First-principles data

Q: What does r²SCAN with spin–orbit coupling give for Al2GeS [I-42d]?
A: The valence-band spin splitting is 12 meV and the conduction-band spin splitting Δc is 0.00 meV.